Calculated properties

compound & symmetry & theory & result \\
\hline
AgF$_{6}$IrRb & C2, monoclinic & r²SCAN & opposite-spin valence band edge below the VBM 0.22 eV; width of the fully spin-polarized energy window above the CBM 2.57 eV \\
OZr$_{6}$ & P$\bar{3}$1c, trigonal & r²SCAN & Zr 4d electron count per atom (filled states) 3.0; band center ε_4d − E$_{F}$ of occupied Zr states -1.52 eV; O 2p electron count per atom (filled states) 4.8; band center ε_2p − E$_{F}$ of occupied O states -7.03 eV \\
InMg$_{2}$Sn$_{2}$Sr & P$\bar{3}$m1, trigonal & r²SCAN & resistivity × MFP, worst axis 47.2 ×10⁻¹⁶ Ω m² \\
La3Rh8In & R3m & r²SCAN & E$_{f}$ -0.58 eV per atom \\